* trigonal intermetallic MgRh$_{3}$Al$_{2}$ (P-3m1, #164): PBEsol minimum eigenvalue of the electron-phonon resistivity tensor ρ$_{e}$-ph at room temperature 2.75 uOhm cm, electrical resistivity anisotropy ratio (max/min) 1.39, resistivity of a square wire of width 8 nm at room temperature 18.7 uOhm cm
* tetragonal lithium lanthanum beryllium carbide LiLaBe$_{4}$C$_{4}$ (P4/mmm, #123): linear response in PBEsol λ$_{ep}$ 0.71
* rhombohedral Ba$_{2}$B$_{3}$S$_{6}$Cl (R32, #155): HSE06 calculated direct band gap 4.08 eV, mass density 2.56 g/cc, energy above the convex hull of competing phases 22 meV/atom
* orthorhombic SrSb$_{2}$SeF (Cmcm, #63): rev-vdW-DF2 calculated electronic band gap 0.0 eV
* hexagonal intermetallic LaRhIn (P-62m, #189): PBEsol formation energy from the elements -0.7 eV atom⁻¹
* antiperovskite Ho$_{3}$AlC: r²SCAN mass density 7.82 g/cc, energy above the convex hull of competing phases -84 meV/atom, total density of states (TDOS) at E$_{F}$ 0.10 per eV per atom
* rhombohedral cadmium gallium selenide CdGa$_{2}$Se$_{4}$ (R-3m, #166): r²SCAN+D4 (remark: or more) largest principal effective mass of holes 50 m0
* orthorhombic BiSI (Pnma, #62): rev-vdW-DF2 mass density 5.99 g/cc, energy above the convex hull of competing phases 37 meV/atom; vs observed: density 6.87 g/cm³ (298 K, X-ray)
* cubic titanium silicide TiSi (P2$_{1}$3, #198): PBE cell volume per atom 15 Å3/atom
* WMo2Te6 (R3m): r²SCAN with spin-orbit coupling Δ$_{SO}$ (r2SCAN+SOC) 0.157 eV, VB-edge spin splitting Δ$_{v}$ from r2SCAN 0.000 meV, Rashba parameter at the VBM (r2SCAN) 0.01 eV Å, conduction-band-edge spin splitting calculated with r²SCAN 56 meV, valley splitting energy at the top of the valence band with the r2SCAN meta-GGA 0.000 meV
* tetragonal CaY$_{2}$S$_{2}$F$_{4}$ (I4mm, #107): optB86b-vdW total magnetic moment per atom 0.0 Bohr magnetons per atom
* trigonal KSb$_{3}$Te$_{2}$ (P-3m1, #164), gap: HSE06, wavelength: 589, thickness: 30: r²SCAN with independent particles and HSE06's gap, at long wavelengths long-wavelength refractive index (IPA) 6.28, zero-frequency birefringence at the independent-particle level 1.878